pair of Cl-on-Se defects facing each other across a suspended 2H-WSe2 monolayer by HSE (remark: not checked against measurements) => pairing energy for neutral pair from neutral constituents (positive if bound) 0.47 eV
SiH3SiH2 adsorbed on Si-terminated NiSi2(111) precovered with 8.7 Cl per nm², 1.15 nm² surface supercell by rev-vdW-DF2 (remark: this method missed its lab check on clean surfaces; the surface itself rearranges; the layer rearranges into a higher form than its reference, and a lower one may exist) => formation energy (reference species: SiH4(g), H2(g)) 0.62 eV, shift in adsorption energy vs. the clean surface (positive if weaker) 1.34 eV
beta-gallium(III) oxide (C2/m, No. 12), complex of a Hf atom occupying a Ga lattice site and a Li atom occupying a Ga lattice site, charge 0, spin 1/2, on the Ga site with 6 O at a mean 2.00 Å and the Ga site with 6 O at a mean 2.00 Å, about C1 symmetry, nucleus: O with 2 Ga at 1.80 to 1.81 Å and 1 Li at 1.98 Å, 2.91 Å from the atom with the most spin by DD-PBE0 on HSE06 geometries => ¹⁷O isotropic hyperfine coupling constant -8.69 MHz, electron–nuclear dipolar coupling constant T for ¹⁷O (A∥ = A_iso + 2T) -5.48 MHz, oxygen-17 quadrupole coupling constant (QCC) 5.79 MHz, Voronoi spin population of the atom 0.030 electrons
ML MoS2:O (O in place of S, 2.9 per nm²), recoil ejection of MoO2 from the surface, outward-normal kick to the whole MoO2 group incl. shared ligands, 4 Mo-S and 4 O-Mo bonds to the surface, Mo 1.66 Å below the highest atom, 1.40 nm² cell, 0 K by r2SCAN molecular dynamics (remark: not checked against measurements; it probably has to squeeze past another atom; the threshold for a recoil of one of its atoms alone could be quite different) => recoil energy at the ejection threshold 18.7 eV, ratio of the recoil energy threshold to the removal energy with atoms held fixed 1.10
reaction Mo((CH3)3CN)2(N(CH3)2)2* → Mo((CH3)3CN)2(N(CH3)2)* + N(CH3)2* on Si-terminated Mo3Si(110) by RPBE//rev-vdW-DF2 (remark: this method puts whole depositions too far uphill) => reaction energy for separately adsorbed reactants and products -1.28 eV
gallium(III) arsenide (GaAs), complex of an As-on-Ga antisite and a Ga monovacancy, total magnetic moment 2 μB for q = +1 and 1 μB for q = 0 by HISS (remark: the same atoms are lower as another defect; the spin is unsure; such values missed their lab check) => lattice relaxation energy in charge state +1, starting from the relaxed structure of charge state 0 0.19 eV, SHR in charge state +1, from the geometry of charge state 0 15, effective phonon frequency ħΩ for charge state +1 in the +1/0 configuration coordinate diagram 12 meV, lattice relaxation energy in charge state 0, starting from the relaxed structure of charge state +1 0.30 eV, SHR in charge state 0, from the geometry of charge state +1 21, effective phonon frequency ħΩ for charge state 0 in the +1/0 configuration coordinate diagram 14 meV
a-InGaZnO4 functionalized with OH at 6.9 groups/nm², N atom (bonded to 2 C and Ga, and to Ga of the surface) of intact adsorbed Ga(NMe2)3, at a coverage of 0.86/nm² by r2SCAN on r2SCAN+rVV10 geometries (remark: one small patch, and a learned potential made the glass; the surface is metastable, as it has a lower form; a bond of the surface opens) => ground-state q_Bader(N) -1.26 e, Bader charge on core-ionised N, counting the hole's positive charge -1.19 e, Bader electrons gained by the adsorbate upon core-hole creation (overestimates the charge transfer) 0.23
pristine a-Al2O3 after substitution of S for 2.7 O/nm², reaction O(surface) + H2S(g) → S(surface) + H2O(g), surface unit cell of 1.11 nm² by rev-vdW-DF2//r2SCAN+rVV10 (remark: not checked against measurements; a rebuilt layer, which a real surface needn't reach; one patch of a glass that a learned potential made) => mean reaction energy between zero coverage and this coverage 0.26 eV, incremental reaction energy, averaged from 0.9 per nm² up to this coverage 0.28 eV
pristine Cu2O(111), band of the antisymmetric Cu-O stretch of O bonded to three Cu and Hf (one mode per cell) at the reacting site after the step HfCl4 → HfCl3* + Cl*, 1.2 nm² supercell by GGA-PBEsol (remark: such values missed their lab check in r2SCAN+rVV10; another termination may be more stable; the product may have lower forms) => harmonic vibrational frequency 508 cm^-1
RC for the gas-phase protolysis SnCl2 + (CH3)2NNH2 → Sn(CH3N(CH3)NH)Cl + HCl, singlet state by ωB97M-V//ωB97X-D3(BJ) (remark: not checked against measurements) => H(298 K) − ΣH(free reactants, 298 K) -115.0 kJ mol⁻¹
pristine Al(111) slab, band of the bend of CH bonded to two C and Ru (mixed with the C-C stretch of CH bonded to two C and Ru; the highest in wavenumber of 6 such; 2 modes per cell) at the reacting site after the step RuCp2 → Ru(C5H5)* + C5H5*, 1.1 nm² supercell by rev-vdW-DF2 (remark: not checked against measurements; the product may have lower forms) => out-of-plane IR intensity per cell 0.0 km/mol
MgO (Fm-3m), B on Mg's site next to a vacancy of O, charge +1 by r²SCAN (remark: such values missed their lab check) => average change in oxygen 1s binding energy from its perfect-crystal value for 2 atoms 2.0 Å from the defect center (initial-state approximation) 2.09 eV, O 1s EB(defective) − EB(pristine) in the initial-state picture for an atom 2.7 Å from the defect centre 0.55 eV, average change in oxygen 1s binding energy from its perfect-crystal value for 2 atoms 2.9 Å from the defect center (initial-state approximation) -0.41 eV, O 1s EB(defective) − EB(pristine) in the initial-state picture for an atom 3.4 Å from the defect centre 0.42 eV, oxygen 1s initial-state core-level shift (CLS) in binding energy with respect to the pristine crystal, for the one atom with the lower value among 2 inequivalent types 3.6 Å from the center of the defect -0.51 eV, initial-state ΔEB(O 1s) w.r.t. perfect crystal (one atom at r = 3.6 Å from defect center, higher-valued of 2 site types at this r) 0.51 eV
Mn in place of Si at the coincident-lattice interface between the Si-terminated (111) face of NiSi2 and the O-terminated (0001) face of α-quartz SiO2, interfacial solute density of one atom per 0.88 nm², 7:4 surface cells in coincidence at 19.1°, SiO2 side strained by 2.4% and 2.4% by GGA-PBEsol (remark: not checked against measurements; an idealized interface, with no sites tried inside the SiO2; the partner has distorted) => E_seg,min (from a substitutional site in bulk NiSi2, negative if bound) 0.33 eV
silicon (Si), complex of Au on a lattice site and Ga on a lattice site, total magnetic moment 1 μB for q = -1 and 0 μB for q = -2 by HISS (remark: this method missed its lab check) => charge-state transition level (-/2-) referenced to the VBM 1.31 eV, charge-state transition level (-/2-) under the CBM 0.11 eV
monoclinic hafnia, complex of a Zr atom occupying a Hf lattice site and a N interstitial defect, charge +2, spin 1/2, about C1 symmetry, nucleus: Hf with 7 O at 2.03 to 2.26 Å and 1 N at 2.93 Å, 2.93 Å from the atom with the most spin by DD-PBE0 on HSE06 geometries (remark: the isotropic part lacks core polarization) => ¹⁷⁷Hf isotropic hyperfine parameter a_iso 21.3 MHz, axial part (A∥ − A_iso)/2 of the ¹⁷⁷Hf hyperfine tensor 1.68 MHz
N vacancy near the Si3N4/polar-GaN interfaces, 1.4 Å deep in GaN, interface 1, Ga-face (0001) GaN/Si3N4 by HSE (remark: one site in one model; this method missed its lab check) => Et − Ev (+3/+1), GaN 0.44 eV, Et − Ev (+1/0), GaN 3.02 eV
Ga dangling bond (backed by three N) after O addition, near the Al2SiO5/GaN(0001) interface, 0.8 Å deep in GaN, interface 1, Ga-face (0001) GaN/Al2SiO5 by HISS (remark: one site in one model; shallow levels aren't counted; a lower structure may be missing; the passivant also bonds to other atoms; includes a wider rearrangement of the stack) => lowest-energy charge state with the Fermi level at the GaN valence band edge 1 e, stable charge q at the GaN conduction-band edge Fermi level position -1 e
CuBe (Pm-3m, No. 221), (110) facet, slab thickness 17.0 Å, 1×1 surface unit cell, geometry optimized, interplanar distance at the cut 1.89 Å, mixed Cu/Be termination on both faces by r²SCAN => E_vac − EF 5.1 eV
anatase TiO2 (I41/amd), Mn on Ti's site, charge -1, spin 2, about D2d symmetry, nucleus: Ti with 6 O at 1.92 to 2.02 Å, 3.02 Å from the atom with the most spin, mean of 4 alike by DD-PBE0 on HSE06 geometries => Voronoi spin population of the atom 0.012 electrons
bare (0001) β-Si3N4, Ta atom (bonded to 4 N and H, and to N of the surface) of intact adsorbed Ta(NtBu)(NEt2)3, at a coverage of 0.67/nm² by PBEsol ΔSCF on r2SCAN+rVV10 geometries (remark: its lab check passed, but had no case like this; the surface is metastable, as it has a lower form; its calibration, in a metal, may not carry over; less sure for a transition metal in a compound) => Ta 4f7/2 BE (vs. E_vac of the adsorbate-free surface, one-point calibration to experiment) 30.20 eV
post-reaction complex of the ligand exchange W(CH3)3Br2 + Al(CH3)3 → W(CH3)4Br + Al(CH3)2Br in the gas phase, spin doublet by ωB97X-D3(BJ) => Al–Br distance (bond formed in the reaction) 2.42 Å, Mayer bond order (MBO) of the Al–Br bond created during the reaction 0.66
clean Ge(001)-2×1, reaction SnCl2(g) → SnCl2* (addition to dangling bonds; the Sn atom bridges the two sites) at neighbouring atoms of two dimers in one row (bare Ge and bare Ge), 2.56 nm² cell by rev-vdW-DF2//r2SCAN+rVV10 (remark: r2SCAN+rVV10 missed its lab check on barriers; a barrierless path may exist; a lower path may exist; other bonds change too; the saddle may be that of another motion) => reverse barrier 0.43 eV
zircon-type hafnium orthosilicate, Cu atom occupying a Hf lattice site, charge +1, spin 2, about C1 symmetry, nucleus: Hf with 8 O at 2.07 to 2.28 Å, 3.88 Å from the atom with the most spin by r2SCAN on HSE06 geometries (remark: a lower, rearranged state exists) => Voronoi spin population of the atom -0.010 electrons
amorphous gallium zinc oxide with an atomic Ga:Zn ratio of 1:1, O atom (bonded to 3 Ga; 3.60 Å from the defect) at interstitial H (charge -1; as H on metal; nearest metals Zn at 1.6 Å, Zn at 2.0 Å, Zn at 3.2 Å, Ga at 3.2 Å and Zn at 3.5 Å) by LAK on r2SCAN geometries (remark: such values missed their lab check; a learned potential made the glass; usually not the lowest form at this charge) => nuclear quadrupole coupling constant C_Q of ¹⁷O 5.92 MHz